With rev-vdW-DF2, we obtain for the band of the Si-O stretch of OH bonded to Si (mixed with the motion of the slab's own bonds; 4 modes per cell) at the reacting site after the step O-H* + SiMe3Cl → O-SiMe2Cl* + CH4 on low-cristobalite SiO2(101) (single-silanol coverage: 4.9 nm⁻²) (1.6 nm² cell) (remark: not checked against measurements; the product may have lower forms) an infrared intensity I⊥ (per cell, field perpendicular to the surface plane) of 58 km/mol.